Simulation summary

crystal, system, functional, remark, stable charge with the Fermi level at the VBM of ZnO [e], stable charge with the Fermi level at the CBM of ZnO [e]
an O vacancy near the interface of amorphous Al2O3 on ZnO(11-20), "3.8 Å into the ZnO from interface 1, at a site bonded to 4 Zn", TASK, one site in one model; shallow levels aren't counted, 2, 0.00